Task: estimate the r2SCAN ΔSCF result for a Hf atom (bonded to 7 O at 2.15 to 2.28 Å and 1 N at 2.19 Å; bonded to the added N; 3.1 Å into the monoclinic HfO2(010) from the electrode's outer plane) at N on O's site (2.1 Å into the monoclinic HfO2(010) from the electrode's outer plane) in a stack of m-phase HfO2(010) film between TiN(001) contacts with 3.7 added oxygen atoms per square nanometer (remark: atoms' shifts narrowly missed their lab check; one small model of the interface; the oxide's binding energies are probably too high).
Answer: Hf 4f core-level shift relative to the free HfF4 molecule (solid BE from EF, molecular BE from E_vac) -8.30 eV